Compound & Symmetry & Method & Near-Fermi-level density of states (DOS, window half-width ≈ 0.4 eV) [states/eV per atom] \\
\hline
Ti$_{5}$CN$_{4}$ & R$\bar{3}$m & DFT (PBE) & 0.392 \\